r²SCAN+rVV10 gives Cs2S3TeZn3 (Cm) an E_f of -1.08 eV per atom.
r2SCAN gives AcGe2Ru2 (I4/mmm) a volume per atom of 19.8 A^3/atom.
r²SCAN+U predicts that Cu2Ni2PdF10 (P21/c) has an E_f of -1.93 eV per atom.
r²SCAN+rVV10 gives Br9Cs3P2 (R3m) a calculated smallest direct gap of 2.47 eV.